DFT results

Q: What does r2SCAN with semicore states give for an O atom (bonded to 1 In, 1 Ga and 2 Zn at 1.87 to 2.15 Å) in amorphous oxide with a metal composition of In:Ga:Zn = 2:1:3 (pristine, quenched model 2) (remark: such values missed their lab check; a learned potential made the glass)?
A: The C_Q (e²qQ/h) of ¹⁷O is 2.18 MHz.

Q: What does ωB97M-V//ωB97X-D3(BJ) give for the gas-phase dissociation SeMe(SiH3) → SeMe + SiH3 (remark: not checked against measurements)?
A: The bond dissociation energy (BDE) at 0 K is 3.11 eV.

Task: estimate the GGA-PBEsol result for gadolinium- and gallium-doped Pca2_1 ZrO2 with the two dopants on 3.12% and 3.12% of the cation sites respectively and 1.56% of the O sites vacant for charge compensation (stress-free, one SQS (Zr30GdGaO63), homogeneous switching, polar layers become spacers and spacers become polar) (remark: not checked against measurements).
Answer: energy barrier to polarisation reversal, ΔEb 28.5 meV per formula unit, energy difference between the reversed and initial states at fixed dopant positions 12.5 meV per formula unit and Ps = ΔP/2 along the c axis 48.2 μC cm⁻²

Q: What does r²SCAN give for an H atom (neighbours In at 1.82 Å (which has 4 O); nearest O at 2.70 and 2.73 Å) at interstitial H (charge -1; as H on metal; nearest metals In at 1.8 Å, Ga at 2.7 Å, Ga at 2.7 Å, Zn at 2.8 Å and Zn at 2.9 Å) in amorphous In-Ga-Zn oxide (In:Ga:Zn = 1:3:2) (remark: such values missed their lab check, which had only other elements; a learned potential made the glass; usually not the lowest form at this charge)?
A: The C_Q(²H) is 0.045 MHz and the electric field gradient asymmetry parameter is 0.00.

Task: estimate the rev-vdW-DF2 result for the reaction HiPr-amd* → iPr-amd* + H* on Si-terminated NiSi2(111) (HiPr-amd: N,N'-diisopropylacetamidine, iPr-amd: N,N'-diisopropylacetamidinate) (remark: not checked against measurements).
Answer: reaction energy with each species adsorbed separately -0.17 eV

Q: What does r²SCAN give for W at the (10-11)[1-210] symmetric tilt grain boundary in hcp Ru (substituting on the most open Ru site, one solute atom per 0.66 nm²) (remark: this method missed its lab check)?
A: The E_seg relative to a substitutional site in bulk Ru (negative if bound) is -0.21 eV.

Q: What does PBEsol at r2SCAN's lattice give for a C interstitial defect paired with a substitutional Sb atom in Si (charge -1, Cs symmetry, local vibrational mode: the 2nd highest of 3)?
A: The harmonic wavenumber for a supercell of 64 lattice sites with single-k-point sampling is 817 cm^-1.

Q: What does RPBE + Boltzmann transport with electron-phonon scattering give for Hf2Zn [I4/mmm] (remark: the same calculation in r2SCAN missed its lab check)?
A: The a-axis phonon-limited resistivity at 295 K is 28.2 μΩ-cm, the phonon-limited electrical resistivity along c at 295 K is 49.6 μΩ-cm, the phonon-limited ρ (295 K, from direction-averaged σ) is 33.0 μΩ-cm and the EMFP at 295 K (ρλ product / phonon-limited resistivity) is 3.89 nm.